Calculated properties

Within GGA-PBE, a sheet of CdMnCl4 is found to have an ionization energy of 6.20 eV. Bi substituting for Se (next to 3 In) in InGaSeTe (P3m1) (1 in 8) was studied in PBE+D3(BJ), where its lattice constant a equals 4.067 Å, its lattice constant c equals 16.91 Å, its mean distance from the doped site to its 3 nearest neighbours equals 2.878 Å and its change in volume per atom equals 0.959 %. The (110) surface plane of Co1 Mn1 (Pm$\bar{3}$m, #221) (6.0 Å slab) was studied in GGA-PBE, where its density of states within about 0.2 eV of the Fermi level equals 1.140 states/eV per atom, its spin polarisation near the Fermi level equals 24.17 % and its largest spin moment on one atom equals 3.138 μB. The (010) surface of PtPd2Ni3Si3 (Amm2) (5.3 Å film) was studied in GGA-PBEsol, where its density of states within about 0.2 eV of the Fermi level equals 0.320 states/eV per atom. The (100) surface plane of As2 Ba2 Cd1 (Cmc2$_{1}$, #36) (9.1 Å slab) was studied in HSE06@PBE, where its calculated band gap equals 1.07 eV. Within GGA-PBE, O-site F in α-quartz GeO$_{2}$ (substitution level 1/18) (remark: doubtful: it includes the strain energy of another functional's geometry) is found to have a substitution energy of 0.97 eV. The (100) surface plane of ordered PbS$_{0.8}$Se$_{0.2}$ (I4/mmm, #139) (4.2 Å slab) was studied in vdW-DF-C09, where its electron affinity equals 3.15 eV. Within PBE+D3(BJ), ordered Al$_{0.5}$InGa$_{0.5}$NAs (P2, #3) (remark: doubtful: it includes the strain energy of another functional's geometry) is found to have an energy of mixing from In3GaN2As2 and Al3GaN2As2 in the Cmm2 structure of 2.558 meV/atom.